Simulation summary

According to HSE06 on r2SCAN geometries, an In atom (with a share of the trapped electrons; neighbours O at 2.10, 2.11, 2.17 and 2.18 Å; nearest metal In at 2.86 Å; 2.38 Å from the defect) at an O vacancy holding one H (charge -1; as H on metal; the missing O was bonded to 2 In and 1 Ga; nearest metals In at 1.8 Å, Ga at 2.1 Å, In at 2.4 Å, In at 3.5 Å and Ga at 3.5 Å) in a-InGaZnO4 cooled at a rate of 270 × 10¹² K/s (remark: such values missed their lab check, which had only other elements; a learned potential made the glass; it may ionize in a larger cell; metals trap two of the electrons, and in HSE06 such forms are almost never as stable as charge +1) has a ¹¹⁵In NQCC (C_Q) of 188 MHz and a quadrupole asymmetry parameter η of 0.33.
At the r2SCAN with semicore states level, an In atom (bonded to 6 O at 2.09 to 2.47 Å) in In-Ga-Zn oxide (amorphous, 1:2:1 metal atomic ratio) (quenched sample no. 3, free of defects) (remark: such values missed their lab check, which had only other elements; a learned potential made the glass; the sign means little, as η is near 1) shows a ¹¹⁵In NQCC (C_Q) of 137 MHz.
According to r2SCAN, an In atom (bonded to 6 O; 3.55 Å from the defect) at interstitial H (charge +1; as a hydroxyl; nearest metals In at 2.7 Å, In at 2.8 Å, In at 2.8 Å, Ga at 3.0 Å and In at 3.2 Å) in amorphous In-Ga oxide (In:Ga = 3:1) (remark: such values missed their lab check, which had only other elements; a learned potential made the glass; includes a lasting rearrangement of the glass) has a ¹¹⁵In NQCC (C_Q) of -141 MHz and a quadrupole asymmetry parameter η of 0.32.
At the LAK on r2SCAN geometries level, an In atom (bonded to 6 O; 3.23 Å from the defect) at an O vacancy holding one H (charge -1; as H on metal; the missing O was bonded to 3 In and 1 Zn; nearest metals In at 1.7 Å, In at 2.0 Å, In at 2.3 Å, In at 3.5 Å and In at 3.9 Å) in In-Ga-Zn oxide (amorphous, 10:1:1 metal atomic ratio) (remark: such values missed their lab check, which had only other elements; a learned potential made the glass; it may ionize in a larger cell; metals trap two of the electrons, and in HSE06 such forms are almost never as stable as charge +1) shows a ¹¹⁵In NQCC (C_Q) of -179 MHz.
At the HSE06 on r2SCAN geometries level, an In atom (bonded to 5 O; to 6 O without the defect; 2.45 Å from the defect) at an O vacancy (charge +2; the missing O was bonded to 2 In, 1 Ga and 1 Zn; nearest metals In at 2.4 Å, In at 2.5 Å, Zn at 2.6 Å, Ga at 2.8 Å and Zn at 2.9 Å) in In-Ga-Zn oxide (amorphous, 2:1:3 metal atomic ratio) (remark: such values missed their lab check, which had only other elements; a learned potential made the glass) shows a ¹¹⁵In NQCC (C_Q) of -197 MHz.
At the HSE06 on r2SCAN geometries level, an In atom (bonded to 5 O; 2.73 Å from the defect) at interstitial H (charge +1; as a hydroxyl; nearest metals In at 2.6 Å, Zn at 2.6 Å, In at 2.6 Å, In at 2.6 Å and In at 2.7 Å) in In-Ga-Zn oxide (amorphous, 5:1:3 metal atomic ratio) (remark: such values missed their lab check, which had only other elements; a learned potential made the glass) shows a ¹¹⁵In NQCC (C_Q) of 212 MHz.
According to r2SCAN, an In atom (bonded to 5 O at 2.02 to 2.15 Å) in In-Ga-Zn oxide (amorphous, 2:1:1 metal atomic ratio) (quenched sample no. 7, free of defects) (remark: such values missed their lab check, which had only other elements; a learned potential made the glass) has a ¹¹⁵In NQCC (C_Q) of -50 MHz and a quadrupole asymmetry parameter η of 0.86.
According to r2SCAN with semicore states, an In atom (bonded to 6 O at 2.08 to 2.24 Å) in amorphous In-Ga-Zn oxide (In:Ga:Zn = 5:1:6) (defect-free, quenched sample 3) (remark: such values missed their lab check, which had only other elements; a learned potential made the glass) has a ¹¹⁵In NQCC (C_Q) of -93 MHz.
According to LAK on r2SCAN geometries, an In atom (bonded to 6 O; 3.10 Å from the defect) at interstitial H (charge -1; as a hydroxyl; nearest metals Ga at 2.4 Å, Ga at 2.5 Å, Ga at 2.9 Å, In at 3.1 Å and Ga at 3.3 Å) in In-Ga-Zn oxide (amorphous, 1:4:1 metal atomic ratio) (remark: such values missed their lab check, which had only other elements; a learned potential made the glass; metals trap two of the electrons, and in HSE06 such forms are almost never as stable as charge +1) has a ¹¹⁵In NQCC (C_Q) of 203 MHz.
At the HSE06 on r2SCAN geometries level, an In atom (neighbours O at 2.12, 2.14, 2.22, 2.23, 2.24 and 2.29 Å; nearest metal Ga at 3.03 Å; 3.29 Å from the defect) at interstitial H (charge +1; as a hydroxyl; nearest metals Ga at 2.4 Å, In at 2.5 Å, Ga at 2.7 Å, Ga at 2.8 Å and In at 3.2 Å) in In-Ga-Zn oxide (amorphous, 2:2:1 metal atomic ratio) (remark: such values missed their lab check, which had only other elements; a learned potential made the glass; the sign means little, as η is near 1) shows a ¹¹⁵In NQCC (C_Q) of 127 MHz and a quadrupole asymmetry parameter η of 0.91.
According to LAK on r2SCAN geometries, an In atom (bonded to 6 O; 3.94 Å from the defect) at interstitial H (charge -1; as H on metal; nearest metals In at 1.9 Å, In at 2.0 Å, Zn at 3.1 Å, Zn at 3.2 Å and In at 3.3 Å) in In-Ga-Zn oxide (amorphous, 2:1:2 metal atomic ratio) (remark: such values missed their lab check, which had only other elements; a learned potential made the glass; the structure isn't a minimum in HSE06; usually not the lowest form at this charge) has a ¹¹⁵In NQCC (C_Q) of -212 MHz.
At the LAK on r2SCAN geometries level, an In atom (bonded to 5 O at 2.11 to 2.21 Å) (the lower in coupling of 2 such) in In-Ga-Zn oxide (amorphous, 2:3:1 metal atomic ratio) (quenched sample no. 2, free of defects) (remark: such values missed their lab check, which had only other elements; a learned potential made the glass) shows a ¹¹⁵In NQCC (C_Q) of -121 MHz.
At the HSE06 on r2SCAN geometries level, an In atom (bonded to 5 O; to 6 O without the defect; 2.07 Å from the defect) at an O vacancy (charge +2; the missing O was bonded to 4 In; nearest metals In at 2.0 Å, In at 2.1 Å, In at 2.3 Å, In at 2.6 Å and In at 3.4 Å) in amorphous ternary oxide containing indium and zinc in a mole ratio of 2 to 1 (remark: such values missed their lab check, which had only other elements; a learned potential made the glass) shows a ¹¹⁵In NQCC (C_Q) of -329 MHz.
At the LAK on r2SCAN geometries level, an In atom (bonded to 6 O; 3.57 Å from the defect) at an O vacancy (charge +2; the missing O was bonded to 3 In and 1 Ga; nearest metals Ga at 2.1 Å, In at 2.5 Å, In at 2.5 Å, In at 2.7 Å and In at 3.3 Å) in In-Ga-Zn oxide (amorphous, 3:1:1 metal atomic ratio) (remark: such values missed their lab check, which had only other elements; a learned potential made the glass) shows a ¹¹⁵In NQCC (C_Q) of -206 MHz.
At the LAK on r2SCAN geometries level, an In atom (neighbours O at 2.06, 2.06, 2.12, 2.19 and 2.22 Å; nearest metal Zn at 3.00 Å; 2.7 Å from the defect) at interstitial H (charge +1; as a hydroxyl; nearest metals In at 2.6 Å, In at 2.7 Å, Zn at 2.9 Å, In at 3.2 Å and In at 3.3 Å) in In-Ga-Zn oxide (amorphous, 4:2:3 metal atomic ratio) (remark: such values missed their lab check, which had only other elements; a learned potential made the glass) shows a ¹¹⁵In NQCC (C_Q) of 117 MHz and a quadrupole asymmetry parameter η of 0.43.
According to r2SCAN with semicore states, an In atom (bonded to 4 O at 2.05 to 2.11 Å) in In-Ga-Zn oxide (amorphous, 1:1:2 metal atomic ratio) (quenched sample no. 3, free of defects) (remark: such values missed their lab check, which had only other elements; a learned potential made the glass) has a ¹¹⁵In NQCC (C_Q) of -168 MHz.